First-principles data

BiSn2Au3 (P21/m), (010) surface, 6.3 Å thin film | PBEsol | work function Φ 4.51 eV
Zr6SiSb2 (P-62m), (10-10) surface, 19.5 Å thin film | PBEsol | γ_surf 1.63 J m⁻²
Pd2ZrSi2 (I4/mmm), Ge-on-Si substitution, 1 of 10 replaced | r2SCAN | unit-cell edge length a 3.940 angstrom | c 10.25 angstrom | average nearest-neighbor distance at the 5-coordinate dopant site 2.467 angstrom | change in average atomic volume 0.713 %
Ti2Hf3S10 (C2/m), two-dimensional crystal, thickness of 2 layers | HISS | calculated VBM–CBM gap 1.72 eV
CdAg4Ge2S7 (Cc), Pb-on-Ge substitution (site 2 of 2), 1 of 4 replaced | HSE06 (remark: doubtful: it includes the strain energy of another functional's geometry) | substitutional energy 1.11 eV
Sb2SeTe2 (P-1) | LDA (remark: doubtful: it includes the strain energy of another functional's geometry) | formation energy from the elements -0.14 eV per atom
Al8GaScN10 (Cm) | BEEF-vdW | electron effective mass 0.50 m_0
Hf2PSe (R3m), (11-20) surface, 7.2 Å thin film | vdW-DF3-opt2 (remark: doubtful: it includes the strain energy of another functional's geometry) | γ_surf 1.52 J m⁻²
ZrHf2N (Pnna) | optB88-vdW | N(E) within ~0.4 eV of E_F 0.650 states/eV per atom
InAl5P3Sb3 (P3m1), neutral P vacancy (site 1 of 3), 48-atom cell, from the pure elements | BEEF-vdW (remark: doubtful) | formation enthalpy 2.85 eV
RhTaBaO6 (P312) | r²SCAN+rVV10 | formation energy from the elements -2.25 eV per atom
Al2S2ClBr (Cm) | r²SCAN+D3(BJ) | calculated largest gap near E_F 3.833 eV | calculated energy gap between occupied and unoccupied states 3.833 eV